DFT results

HSE06 run on O6PbSnSr2 in #14, at p = 4 GPa finished: lowest Γ-point phonon frequency excluding acoustic modes (imaginary reported as negative) = 86.58 1/cm
r2SCAN run on L12 NbRh3, (110) biaxial strain, ε∥ = +3%, ε⊥ = 0 finished: lowest Γ-point phonon frequency excluding acoustic modes (imaginary reported as negative) = 98.93 1/cm